AuMgPt<sub>4</sub> (space group No. 6) / PET-OMAD-S (machine-learned potential) / volume per atom 15.4 Å3/atom
ScInAlN<sub>3</sub>(11-20) surface (space group No. 156), 4.7 Å film / PET-MAD-S 1.6 (machine-learned potential) / surface energy 2.62 J/m²